Within r²SCAN+U shifted to the HSE06 gap, Lu2MgFeO6 [P-1] is found to have a theoretical optical absorption onset relative to Eg of 0.70 eV, a direct absorption edge (α = 10 μm⁻¹) of 3.00 eV, an absorption coefficient at 589 nm from direct transitions of 0.00 per μm and an ideal solar cell efficiency for a 0.5 μm thick absorber with direct absorption only of 8.1 %.
Pb3As2Te6 [R-3m] was studied in r²SCAN+rVV10 shifted to the HSE06 gap, where its theoretical optical absorption onset relative to Eg equals 0.04 eV, its direct absorption edge (α = 10 μm⁻¹) equals 1.02 eV, its absorption coefficient at 589 nm from direct transitions equals 150 per μm and its ideal solar cell efficiency for a 0.5 μm thick absorber with direct absorption only equals 17.8 %.
Within r²SCAN+rVV10 shifted to the HSE06 gap, the sodium lead uranium selenide Na2PbUSe4 [P2/m] is found to have a theoretical optical absorption onset relative to Eg of 0.37 eV, a direct absorption edge (α = 10 μm⁻¹) of 2.64 eV, an absorption coefficient at 589 nm from direct transitions of 0.083 per μm and an ideal solar cell efficiency for a 0.5 μm thick absorber with direct absorption only of 13.7 %.
OsCl3F [Pmma] was studied in r²SCAN+rVV10 shifted to the HSE06 gap, where its theoretical optical absorption onset relative to Eg equals 0.05 eV, its direct absorption edge (α = 10 μm⁻¹) equals 2.68 eV, its absorption coefficient at 589 nm from direct transitions equals 0.00 per μm and its ideal solar cell efficiency for a 0.5 μm thick absorber with direct absorption only equals 15.6 %.